DFT results

When V_As near the HfO2/GaAs(110) interface (7.1 Å into the GaAs from interface 1, the upper (110) face of GaAs against HfO2, at a site bonded to 4 Ga) is calculated with r²SCAN (remark: one site in one model; a metastable level in HSE06; the same calculation in HSE06 missed its lab check), the +1/0 CTL relative to the GaAs VBM is 0.48 eV and the 0/-1 CTL relative to the GaAs VBM is 0.36 eV.
When a Ga dangling bond (backed by two As and one O) with Si in place of the Ga near the interface of Al2O3 on Ga-terminated GaAs(001) (0.7 Å into the GaAs from interface 1, the upper cation-terminated (001) face of GaAs against Al2O3) is calculated with r²SCAN (remark: one site in one model; the same calculation in HSE06 missed its lab check), the +1/0 CTL relative to the GaAs VBM is 0.36 eV.
When an As vacancy near the heterointerface of In0.5Ga0.5P grown pseudomorphically on GaAs(001) (2.1 Å into the GaAs from interface 1, at a site bonded to 4 Ga) is calculated with HSE06 (remark: one site in one model; this method missed its lab check), the +1/-1 CTL relative to the GaAs VBM is 0.73 eV, the (+1/-1) charge transition level below the CBM of GaAs is 0.52 eV, the +1/-1 CTL relative to the In0.5Ga0.5P VBM is 1.08 eV and the (+1/-1) charge transition level below the CBM of In0.5Ga0.5P is 0.68 eV.